Computed values

We ran SevenNet-0 (machine-learned potential) on a substitutional Sn impurity at the Co site (Sn_Co) in Co8RhS8 (I4/mmm) (substituted fraction x = 1/16) and found that its substitution energy is 1.82 eV. We ran DFT-LDA on a substitutional Cd impurity at the Co site (Cd_Co) in CoFeMn2N4 (I-4) (substituted fraction x = 1/4) (remark: doubtful: it includes the strain energy of another functional's geometry) and found that its substitution energy is 2.54 eV. We ran rev-vdW-DF2 on a substitutional Pt impurity at the Nb site (Pt_Nb) (next to 2 Au and 12 Nb) in Au2Nb3 (I4/mmm) (substituted fraction x = 1/15) (remark: doubtful: it includes the strain energy of another functional's geometry) and found that its substitution energy is -0.03 eV. When Y substituting for Nb in 2H-NbS2 (P63/mmc) (1 in 8) is calculated with DFT-LDA (remark: doubtful: it includes the strain energy of another functional's geometry), the substitution energy is 0.23 eV. We ran BEEF-vdW on Ca substituting for Ag in LaAgOSe (P4/nmm) (1 in 8) and found that its substitution energy is -1.34 eV. We ran GGA-PBEsol on Li substituting for Na (next to 4 As, 5 Na and 3 Tl) in Na2TlAs (P21/m) (1 in 24) and found that its substitution energy is -0.23 eV. When a substitutional La impurity at the Ba site (La_Ba) in BaBiHK2 (P2/m) (substituted fraction x = 1/6) is calculated with vdW-DF-cx (remark: doubtful: it includes the strain energy of another functional's geometry), the substitution energy is 1.18 eV. We ran r2SCAN+D3(BJ)-ATM on a substitutional Pd impurity at the Rh site (Pd_Rh) in Ir5Rh (Amm2) (substituted fraction x = 1/6) and found that its substitution energy is 0.48 eV. We ran GGA-PBEsol on a substitutional Ga impurity at the Sn site (Ga_Sn) in CCaLa2Sn (P2/m) (substituted fraction x = 1/6) and found that its substitution energy is 1.46 eV. When a substitutional Pt impurity at the Bi site (Pt_Bi) (next to 3 S) in sulphotsumoite (Bi3STe2) (substituted fraction x = 1/18) is calculated with r2SCAN+rVV10, the substitution energy is 1.51 eV. When a substitutional In impurity at the Pb site (In_Pb) (site 2 of 2) in Cd2Cs3Pb2Rb (Pm) (substituted fraction x = 1/8) is calculated with r2SCAN+rVV10, the substitution energy is 0.69 eV. We ran SOGGA11 on Y substituting for Pd in MoSi2-type Ti2Pd (I4/mmm) (1 in 9) (remark: doubtful: it includes the strain energy of another functional's geometry) and found that its substitution energy is 3.04 eV. When a substitutional Ni impurity at the Al site (Ni_Al) (site 2 of 7) in Al11Hf5 (P4mm) (substituted fraction x = 1/22) is calculated with SevenNet-l3i5 (machine-learned potential), the substitution energy is -0.15 eV. When La substituting for Ca (site 1 of 3) in Ca5P8 (C2/m) (1 in 10) is calculated with DFT-LDA (remark: doubtful: it includes the strain energy of another functional's geometry), the substitution energy is 0.04 eV. We ran HSE06 hybrid DFT on a substitutional Si impurity at the Ni site (Si_Ni) in NiOZr3 (Cmcm) (substituted fraction x = 1/6) and found that its substitution energy is -0.70 eV. When a substitutional In impurity at the Sn site (In_Sn) in Sb4Se7Sn (P21/m) (substituted fraction x = 1/4) is calculated with HSE06 hybrid DFT (remark: doubtful: it includes the strain energy of another functional's geometry), the substitution energy is 0.47 eV.